First-principles data

At the r²SCAN level, a Mg-on-Zn substitution (MgZn) in LaZnC (C2/m) (1 out of 8) shows a D(E) averaged from about 0.4 eV below to about 0.4 eV above E_F of 0.650 states/eV per atom.
According to HISS, an As-on-Si substitution (AsSi) in YRh₄Si₂ (P4₂/mnm) (1 out of 8) has a D(E) averaged from about 0.4 eV below to about 0.4 eV above E_F of 0.389 states/eV per atom.
According to HSEsol, neutral antisite Ti on the Zn sublattice (TiZn) (next to 3 Ti and 8 Zn) in TiZn₆ (R3̄m) (28-atom supercell) has a D(E) averaged from about 0.4 eV below to about 0.4 eV above E_F of 0.363 states/eV per atom.
According to r2SCAN+D3(BJ)-ATM, corundum-type Ti₂O₃ has a D(E) averaged from about 0.4 eV below to about 0.4 eV above E_F of 0.536 states/eV per atom.
At the GGA-PBEsol level, a Mn-on-Cr substitution (MnCr) in TiCr₂ (Fd3̄m) (1 out of 16) shows a D(E) averaged from about 0.4 eV below to about 0.4 eV above E_F of 0.662 states/eV per atom.
According to r²SCAN, Sc₅PtPd₂ (Fmmm) has a D(E) averaged from about 0.4 eV below to about 0.4 eV above E_F of 1.032 states/eV per atom.
At the GGA-PBEsol level, a Hf-on-Ir substitution (HfIr) in IrAl₃ (P6₃/mmc) (5.56% Hf doping) shows a D(E) averaged from about 0.4 eV below to about 0.4 eV above E_F of 0.229 states/eV per atom.
According to v2-sregTM, Cr2Ti3Hf2N7 (R3m) has a D(E) averaged from about 0.4 eV below to about 0.4 eV above E_F of 0.311 states/eV per atom, a spin polarisation near the Fermi level of -24.86 % and a largest local spin magnetic moment μ_spin of 2.325 μB.
At the HSE level, Na substituting for Ta (site 2 of 2) in 6R-TaS2 (R3m) (1 in 8) shows a D(E) averaged from about 0.4 eV below to about 0.4 eV above E_F of 0.398 states/eV per atom.
At the SOGGA level, a Ti-on-Sn substitution (TiSn) in IrSn (P3̄m1) (1 out of 18) shows a D(E) averaged from about 0.4 eV below to about 0.4 eV above E_F of 0.457 states/eV per atom.
According to r²SCAN, Ni substituting for Cu in Hf4CuGaC2 (P-6m2) (1 in 4) has a D(E) averaged from about 0.4 eV below to about 0.4 eV above E_F of 0.428 states/eV per atom.
At the MS-PBEl level, BaGe₃ (I4/mmm) shows a D(E) averaged from about 0.4 eV below to about 0.4 eV above E_F of 0.428 states/eV per atom.
According to r2SCAN+rVV10, W2Re2SSe7 (P1) has a D(E) averaged from about 0.4 eV below to about 0.4 eV above E_F of 0.369 states/eV per atom.
According to WC, a Pt-on-Au substitution (PtAu) (site 2 of 2) in MoPd₁₂Au₃ (P4/mmm) (1 out of 6) has a D(E) averaged from about 0.4 eV below to about 0.4 eV above E_F of 1.146 states/eV per atom.
At the r2SCAN-L level, neutral antisite Pd on the Sn sublattice (PdSn) in Pd₆Sn₂Te (P6̄2m) (27-atom supercell) shows a D(E) averaged from about 0.4 eV below to about 0.4 eV above E_F of 0.370 states/eV per atom.
At the DFT-LDA level, Pd substituting for Pt (4-fold site) in Ca2TiPt3Si4 (C222) (1 in 9) shows a D(E) averaged from about 0.4 eV below to about 0.4 eV above E_F of 0.497 states/eV per atom.
According to r2SCAN+SOC, Zr₆C₅O (C2/m) has a D(E) averaged from about 0.4 eV below to about 0.4 eV above E_F of 0.207 states/eV per atom.
At the AM05 level, a neutral Mg interstitial in Mg2Ag5Cu (Pbam) (32-atom cell) shows a D(E) averaged from about 0.4 eV below to about 0.4 eV above E_F of 0.271 states/eV per atom.
According to GGA-PBEsol, Ga substituting for Fe in Hf3FeN (Cmcm) (1 in 6) has a D(E) averaged from about 0.4 eV below to about 0.4 eV above E_F of 0.652 states/eV per atom.
At the r2SCAN+rVV10 level, Ta₂Nb₉ (C2/m) shows a D(E) averaged from about 0.4 eV below to about 0.4 eV above E_F of 1.352 states/eV per atom.
According to GGA-PBEsol, a Ni-on-Pt substitution (NiPt) (site 2 of 4) in CaY₃Pt₈ (P3m1) (1 out of 24) has a D(E) averaged from about 0.4 eV below to about 0.4 eV above E_F of 0.641 states/eV per atom.
At the HSE level, an As-on-Sb substitution (AsSb) (4-fold site) in La₂Ni₄GeSb₃ (P4̄m2) (1 out of 12) shows a D(E) averaged from about 0.4 eV below to about 0.4 eV above E_F of 0.389 states/eV per atom.
According to r2SCAN+D3(BJ), a Br-on-Se substitution (BrSe) (site 4 of 4) in TaMo₃Se₈ (P6̄m2) (1 out of 24) has a D(E) averaged from about 0.4 eV below to about 0.4 eV above E_F of 0.361 states/eV per atom.
According to r²SCAN, a Mo-on-vanadium substitution (Mo_V) in VPd₄Cu₃ (Pmma) (1 out of 4) (remark: doubtful: the cells may be in different spin or electronic states, so their differences needn't come from the stated change) has a D(E) averaged from about 0.4 eV below to about 0.4 eV above E_F of 0.621 states/eV per atom and a net spin magnetic moment per cell of 5.373 μB.
At the AM05 level, a Pb-on-Si substitution (PbSi) (next to 6 Hf and 2 Si) in HfSi₂ (C2/c) (1 out of 20) shows a D(E) averaged from about 0.4 eV below to about 0.4 eV above E_F of 0.288 states/eV per atom.
At the r²SCAN level, a Ta-on-Hf substitution (TaHf) (site 1 of 2) in Hf₂InTe₄ (P2/m) (1 out of 8) shows a D(E) averaged from about 0.4 eV below to about 0.4 eV above E_F of 0.365 states/eV per atom.
At the N12 level, TiNb₂Ge₆ (C222) shows a D(E) averaged from about 0.4 eV below to about 0.4 eV above E_F of 0.346 states/eV per atom.
At the MS2 level, VRu₂Ga (P4₂/mmc) shows a D(E) averaged from about 0.4 eV below to about 0.4 eV above E_F of 0.347 states/eV per atom.
At the r2SCAN+rVV10 level, an Al-on-Mg substitution (AlMg) (13-fold site) in Mg₅Pd₂Cu (Pbam) (1 out of 20) shows a D(E) averaged from about 0.4 eV below to about 0.4 eV above E_F of 0.317 states/eV per atom.
At the r²SCAN level, W₄NiIr₅Co₆ (P1) (short dopant–dopant distance) shows a D(E) averaged from about 0.4 eV below to about 0.4 eV above E_F of 0.570 states/eV per atom, a spin polarisation near the Fermi level of 6.41 %, a net spin magnetic moment per cell of 12.58 μB and a largest local spin magnetic moment μ_spin of 1.462 μB.
At the r²SCAN level, a Ca-on-Ba substitution (CaBa) in BaYCu₂Ge₂ (P3̄m1) (1 out of 4) shows a D(E) averaged from about 0.4 eV below to about 0.4 eV above E_F of 0.445 states/eV per atom.
At the GGA-PBEsol level, In₂BiSe₃S (C2/m) shows a D(E) averaged from about 0.4 eV below to about 0.4 eV above E_F of 0.253 states/eV per atom.